First-principles data

Q: What does r²SCAN give for NaO2Br (space group C2/c, monoclinic) (keeping the NaO2Cl lattice)?
A: The theoretical Eg^dir is 1.806 eV.